crystal, symmetry, case, functional, remark, result
Hf3ZrS8, R-3m, Al on Zr's site, r2SCAN+rVV10 with HSE06 band edges, -, unpaired-spin count for q = +1 0.00; unpaired-spin count for q = 0 1; unpaired-spin count for q = -1 0.00
Cu2CdSiTeSe3, "Cm, #8", substitutional Al on the Si site, r2SCAN with HSE06 band edges, -, unpaired-spin count for q = 0 1; unpaired-spin count for q = -1 0.00
CsAs2Se3, Pnma, "I on Se's site, site 4c at 0.09 0.25 0.59", r2SCAN+rVV10 with HSE06 band edges, -, unpaired-spin count for q = +1 0.00; unpaired-spin count for q = 0 1; unpaired-spin count for q = -1 0.00
BiScO4, "Cmmm, #65", substitutional Sn on the Bi site, r2SCAN with HSE06 band edges, further charges may be stable, unpaired-spin count for q = 0 1; unpaired-spin count for q = -1 0.00